DFT results

HSE06 run on low-density amorphous InGaZnO4 (mass density 5.24 g/cm³) containing an H_i defect, 1-Ga environment, 4-site mean (remark: a learned potential made the glass; probably too shallow; leaves out levels buried in the valence band) finished: position of the filled H Kohn–Sham state relative to the CBM at charge -1 = -2.25 eV
HSE06 run on interstitial H in amorphous In-Ga oxide (In:Ga = 1:5), mean over 6 sites with 2 Ga around the site (remark: a learned potential made the glass; probably too shallow; leaves out levels buried in the valence band) finished: position of the filled H Kohn–Sham state relative to the CBM at charge -1 = -2.59 eV
DD-PBE0 run on H interstitial in an amorphous Ga-Zn mixed oxide (Ga:Zn = 2:1 by moles of metal), site-averaged (remark: a learned potential made the glass; leaves out levels buried in the valence band, so may be too shallow) finished: position of the filled H Kohn–Sham state relative to the CBM at charge -1 = -3.99 eV
r²SCAN run on interstitial H in amorphous In2O3, mean over sites (remark: a learned potential made the glass; probably too shallow; leaves out levels buried in the valence band, so may be too shallow) finished: position of the filled H Kohn–Sham state relative to the CBM at charge -1 = -0.78 eV
HSE06 (relaxed in HSE06) run on H at an interstitial site in a-Ga2O3, site-averaged (remark: a learned potential made the glass; probably too shallow; leaves out levels buried in the valence band, so may be too shallow) finished: position of the filled H Kohn–Sham state relative to the CBM at charge -1 = -3.01 eV
HSE06 run on H interstitial in an amorphous In-Ga mixed oxide (In:Ga = 1:2 by moles of metal), site-averaged (remark: a learned potential made the glass; probably too shallow; leaves out levels buried in the valence band, so may be too shallow) finished: position of the filled H Kohn–Sham state relative to the CBM at charge -1 = -2.43 eV
DD-PBE0 run on interstitial hydrogen in amorphous indium gallium zinc oxide (In:Ga:Zn = 10:1:1), site-averaged (remark: a learned potential made the glass; leaves out levels buried in the valence band, so may be too shallow) finished: position of the filled H Kohn–Sham state relative to the CBM at charge -1 = -2.27 eV
HSE06 run on H interstitial in an amorphous Ga-Zn mixed oxide (Ga:Zn = 1:5 by moles of metal), 1-Zn environment, 3-site mean (remark: a learned potential made the glass; probably too shallow; leaves out levels buried in the valence band) finished: position of the filled H Kohn–Sham state relative to the CBM at charge -1 = -2.28 eV
HSE06 run on interstitial H in amorphous In-Zn oxide (In:Zn = 1:5), mean over 4 sites with 1 In + 1 Zn around the site (remark: a learned potential made the glass; probably too shallow; leaves out levels buried in the valence band) finished: position of the filled H Kohn–Sham state relative to the CBM at charge -1 = -1.57 eV
HISS run on H interstitial in an amorphous In-Zn mixed oxide (In:Zn = 1:1 by moles of metal), site-averaged (remark: a learned potential made the glass; leaves out levels buried in the valence band, so may be too shallow; some of its traps are shallow in r2SCAN, and may ionise in a larger cell) finished: position of the filled H Kohn–Sham state relative to the CBM at charge -1 = -2.31 eV
r²SCAN run on interstitial hydrogen in amorphous indium gallium zinc oxide (In:Ga:Zn = 3:2:1), site-averaged (remark: a learned potential made the glass; probably too shallow; leaves out levels buried in the valence band, so may be too shallow) finished: position of the filled H Kohn–Sham state relative to the CBM at charge -1 = -1.05 eV
r²SCAN run on interstitial H in amorphous In-Ga-Zn oxide (In:Ga:Zn = 5:1:3), mean over sites (remark: a learned potential made the glass; probably too shallow; leaves out levels buried in the valence band, so may be too shallow) finished: position of the filled H Kohn–Sham state relative to the CBM at charge -1 = -0.73 eV
HSE06 (relaxed in HSE06) run on interstitial hydrogen in amorphous indium gallium zinc oxide (In:Ga:Zn = 2:1:2), site-averaged (remark: a learned potential made the glass; probably too shallow; leaves out levels buried in the valence band, so may be too shallow) finished: position of the filled H Kohn–Sham state relative to the CBM at charge -1 = -1.86 eV
HSE06 run on interstitial hydrogen in amorphous indium gallium zinc oxide (In:Ga:Zn = 1:2:1), 1-Ga environment, 4-site mean (remark: a learned potential made the glass; probably too shallow; leaves out levels buried in the valence band) finished: position of the filled H Kohn–Sham state relative to the CBM at charge -1 = -2.34 eV
r²SCAN run on interstitial hydrogen in amorphous indium gallium zinc oxide (In:Ga:Zn = 5:1:6), site-averaged (remark: a learned potential made the glass; probably too shallow; leaves out levels buried in the valence band, so may be too shallow) finished: position of the filled H Kohn–Sham state relative to the CBM at charge -1 = -0.78 eV
HSE06 (relaxed in HSE06) run on H interstitial in an amorphous In-Ga mixed oxide (In:Ga = 3:1 by moles of metal), site-averaged (remark: a learned potential made the glass; probably too shallow; leaves out levels buried in the valence band, so may be too shallow; some of its traps are shallow in r2SCAN, and may ionise in a larger cell) finished: position of the filled H Kohn–Sham state relative to the CBM at charge -1 = -1.76 eV
HSE06 run on interstitial H in amorphous In-Ga-Zn oxide (In:Ga:Zn = 3:1:1), mean over 11 sites with 2 In around the site (remark: a learned potential made the glass; probably too shallow; leaves out levels buried in the valence band) finished: position of the filled H Kohn–Sham state relative to the CBM at charge -1 = -1.84 eV
HSE06 run on interstitial hydrogen in amorphous indium gallium zinc oxide (In:Ga:Zn = 1:4:1), site-averaged (remark: a learned potential made the glass; probably too shallow; leaves out levels buried in the valence band, so may be too shallow) finished: position of the filled H Kohn–Sham state relative to the CBM at charge -1 = -2.45 eV
HISS run on interstitial H in amorphous In-Ga-Zn oxide (In:Ga:Zn = 1:3:6), mean over sites (remark: a learned potential made the glass; leaves out levels buried in the valence band, so may be too shallow) finished: position of the filled H Kohn–Sham state relative to the CBM at charge -1 = -2.97 eV
HISS run on H interstitial in an amorphous In-Zn mixed oxide (In:Zn = 1:2 by moles of metal), site-averaged (remark: a learned potential made the glass; leaves out levels buried in the valence band, so may be too shallow; some of its traps are shallow in r2SCAN, and may ionise in a larger cell) finished: position of the filled H Kohn–Sham state relative to the CBM at charge -1 = -2.37 eV
HSE06 (relaxed in HSE06) run on interstitial hydrogen in amorphous indium gallium zinc oxide (In:Ga:Zn = 2:1:1), site-averaged (remark: a learned potential made the glass; probably too shallow; leaves out levels buried in the valence band, so may be too shallow) finished: position of the filled H Kohn–Sham state relative to the CBM at charge -1 = -1.91 eV
DD-PBE0 run on interstitial hydrogen in amorphous indium gallium zinc oxide (In:Ga:Zn = 2:2:1), site-averaged (remark: a learned potential made the glass; leaves out levels buried in the valence band, so may be too shallow) finished: position of the filled H Kohn–Sham state relative to the CBM at charge -1 = -2.93 eV
HSE06 run on interstitial hydrogen in amorphous indium gallium zinc oxide (In:Ga:Zn = 1:1:4), 4-site average, local environment 1 In + 1 Zn (remark: a learned potential made the glass; probably too shallow; leaves out levels buried in the valence band) finished: position of the filled H Kohn–Sham state relative to the CBM at charge -1 = -2.00 eV
HSE06 (relaxed in HSE06) run on interstitial hydrogen in amorphous indium gallium zinc oxide (In:Ga:Zn = 1:3:2), site-averaged (remark: a learned potential made the glass; probably too shallow; leaves out levels buried in the valence band, so may be too shallow) finished: position of the filled H Kohn–Sham state relative to the CBM at charge -1 = -2.30 eV